| Crystal | Case | Method | Remark | log10 of the upper-bound first-order rate constant (s⁻¹) in the high-pressure limit at 200 °C | log10 of the upper-bound first-order rate constant (s⁻¹) in the high-pressure limit at 300 °C | log10 of the upper-bound first-order rate constant (s⁻¹) in the high-pressure limit at 400 °C |
|---|---|---|---|---|---|---|
| the gas-phase reaction BH2Ph → BH2 + Ph | - | a collision-limit estimate on CCSD(T)//PBE0-D3(BJ) | not checked against measurements | -36.2 | -26.6 | -19.9 |
| gas-phase reaction TeCl(OH) → TeCl + OH | - | a collision-limit estimate on PBE0-D3(BJ) | not checked against measurements; spin-orbit coupling is treated only roughly | -11.9 | -6.9 | -3.4 |
| gas-phase reaction SiMe3Br → SiMe2Br + Me | - | a collision-limit estimate on ωB97M-V//PBE0-D3(BJ) | not checked against measurements | -24.4 | -16.8 | -11.5 |
| gas-phase reaction B2H6 → 2 BH3 | - | a collision-limit estimate on ωB97M(2)//PBE0-D3(BJ) | not checked against measurements | -1.0 | 2.2 | 4.4 |
| gas-phase reaction [SnEt2]2 → 2 SnEt2 | - | a collision-limit estimate on PBE0-D3(BJ) | not checked against measurements | 3.8 | 6.4 | 8.3 |
| gas-phase reaction SnF4(NCMe) → SnF4 + MeCN | NCMe: acetonitrile | a collision-limit estimate on ωB97M-V//PBE0-D3(BJ) | not checked against measurements | 9.0 | 10.4 | 11.4 |
| gas-phase reaction GeCl2(PH3) → GeCl2 + PH3 | - | a collision-limit estimate on ωB97M-V//PBE0-D3(BJ) | not checked against measurements; at the collision or kT/h limit | 13.0 | 13.1 | 13.1 |
| gas-phase reaction ZrPhCl3 → ZrCl3 + Ph | - | a collision-limit estimate on ωB97M(2)//PBE0-D3(BJ) | not checked against measurements | -18.6 | -12.1 | -7.5 |
| gas-phase reaction Hf(NEtMe)(OMe)3 → Hf(NEtMe)(OMe)2 + OMe | - | a collision-limit estimate on CCSD(T)//PBE0-D3(BJ) | not checked against measurements | -36.1 | -26.4 | -19.7 |
| gas-phase reaction Fe(CO)4(N2) → Fe(CO)3(N2) + CO | - | a collision-limit estimate on ωB97M-V//PBE0-D3(BJ) | not checked against measurements; unsure, as CCSD(T) disagrees; a ground state's spin is unsure | 8.1 | 10.2 | 11.6 |
| the gas-phase reaction SnMe3(NCO) → SnMe3 + NCO | - | a collision-limit estimate on ωB97M-V//PBE0-D3(BJ) | not checked against measurements | -27.0 | -19.1 | -13.6 |
| gas-phase reaction SbMe2(OSiMe3) → SbMe2 + OSiMe3 | - | a collision-limit estimate on ωB97M(2)//PBE0-D3(BJ) | not checked against measurements | -21.9 | -14.7 | -9.6 |
| gas-phase reaction ReCl2 → ReCl + Cl | - | a collision-limit estimate on r²SCAN-D4//PBE0-D3(BJ) | not checked against measurements; a ground state's spin is unsure | -37.3 | -27.9 | -21.3 |
| gas-phase reaction Ta(CF3)F4 → Ta(CF3)F3 + F | - | a collision-limit estimate on ωB97M-V//PBE0-D3(BJ) | not checked against measurements | -45.1 | -34.2 | -26.5 |
| the gas-phase reaction GaH3(thf) → GaH3 + THF | thf: tetrahydrofuran | a collision-limit estimate on ωB97M-V//PBE0-D3(BJ) | not checked against measurements | 9.1 | 10.4 | 11.3 |
| gas-phase reaction Si(NCO)4 → Si(NCO)3 + NCO | - | a collision-limit estimate on PBE0-D3(BJ) | not checked against measurements | -36.3 | -26.5 | -19.7 |